Calculated properties

According to r2SCAN meta-GGA, SnPb$_2$S$_3$(010) surface (Pmmn) (6.2 Å film) has an EA of 3.5 eV. At the r2SCAN+D3(BJ) level, a neutral N interstitial in Y3PdAuAgIn3 (P3) (27-atom cell) shows an electronic density of states near the Fermi level (within about 0.4 eV) of 0.390 states/eV per atom. According to PET-OMat-S (machine-learned potential), InAuSr(010) surface (Pnma) (9.5 Å film) has a surface energy σ of 0.6 J/m². At the SCAN+rVV10 level, ordered CdS$_{0.6}$Se$_{0.4}$(100) surface (Immm) (7.7 Å film) (remark: doubtful: it includes the strain energy of another functional's geometry) shows a surface energy σ of 0.8 J/m². According to HSE06 hybrid DFT, CeNaSe$_2$(11$\bar{2}$0) surface (R$\bar{3}$m) (12.7 Å film) (remark: doubtful: it includes the strain energy of another functional's geometry) has a surface energy σ of 0.7 J/m². According to DFT (PBEsol), NiFe$_2$B (Pnma) has a net magnetization of 1.0 μB/atom. According to HSE06 hybrid DFT, ordered Mg$_{0.5}$Zn$_{0.5}$O(100) surface (P4/nmm) (4.5 Å film) has an average nearest-neighbour interatomic distance of 2.063 Å, a slab thickness between the outermost nuclei of 2.930 Å and a shortest interatomic distance d$_{min}$ of 2.028 Å. According to DFT-LDA, the (100) surface of UAs2 (P4/nmm) (7.8 Å film) (remark: doubtful: it includes the strain energy of another functional's geometry) has a surface energy σ of 1.6 J/m². At the rVV10 level, a neutral Br-on-Te antisite in Sr2TeBr2 (R-3m) (35-atom cell, from the pure elements) (remark: doubtful) shows a defect formation energy of 0.3 eV. According to DFT (PBEsol), Pd$_3$Ti$_2$ (Cmcm) has an enthalpy of formation of -0.6 eV atom⁻¹. According to HSE06 hybrid DFT, the (001) surface of Cs4RuO4 (I4/m) (5.9 Å film) (remark: not the ground state) has a highest spin magnetic moment among all atomic sites of 1.179 Bohr magnetons. At the HSE06 hybrid DFT level, $\mathrm{P_{As}}$ in Ir$_2$BaBAs (I4mm) (1 in 5) shows an electronic density of states near the Fermi level (within about 0.4 eV) of 0.224 states/eV per atom. According to HSE06 hybrid DFT, ordered Mg$_{0.5}$Cd$_{0.5}$S$_{0.5}$Se$_{0.5}$(010) surface (Pmc2$_1$) (7.2 Å film) has a calculated energy band gap of 2.9 eV. According to HSE06 hybrid DFT, Ga$_2$ScN$_3$ (Cmc2$_1$) has a calculated energy band gap of 3.6 eV. At the r2SCAN meta-GGA level, a neutral Ag-on-In antisite in YScAgIn (F-43m) (32-atom cell, from the pure elements) shows a defect formation energy of 0.8 eV. At the r2SCAN meta-GGA level, CdCu$_2$GeSTe$_3$(010) surface (Cm) (4.2 Å film) shows a surface energy σ of 0.4 J/m². At the DFT (PBEsol) level, $\mathrm{Ni_{Bi}}^{0}$ in BiNiGd (F$\bar{4}$3m) (24-atom cell, from the pure elements) shows a defect formation energy of 3.4 eV. According to HISS, Cs$_2$TeI$_4$(101) surface (I4/mmm) (6.4 Å film) has an ionization potential (IP) of 5.9 eV. At the MS1 level, AlMo$_4$Nb$_2$Ti (R$\bar{3}$m) shows an electronic density of states near the Fermi level (within about 0.4 eV) of 0.942 states/eV per atom. At the SCAN level, PbHgO$_3$(11$\bar{2}$0) surface (R$\bar{3}$) (11.6 Å film) (remark: doubtful: it includes the strain energy of another functional's geometry) shows a surface energy σ of 0.9 J/m². According to WC, $\mathrm{Zn_{Ga}}$ (next to 1 Ga and 3 Te) in a sheet of ordered GaTe$_{0.5}$S$_{0.5}$ (1 in 18) (remark: doubtful: it includes the strain energy of another functional's geometry) has a substitution energy E$_{sub}$ of 0.7 eV. At the r2SCAN meta-GGA level, a two-dimensional (2D) nanosheet of Ta$_2$NiS$_6$ (remark: doubtful) shows an electronic density of states near the Fermi level (within about 0.4 eV) of 0.135 states/eV per atom. At the r2SCAN+SOC level, AlPd$_3$(101) surface (I4/mcm) (4.4 Å film) shows a workfunction of 5.0 eV. According to HSE06 hybrid DFT, a neutral Al vacancy in Zr2AlC (R-3m) (28-atom cell) has an electronic density of states near the Fermi level (within about 0.4 eV) of 0.318 states/eV per atom.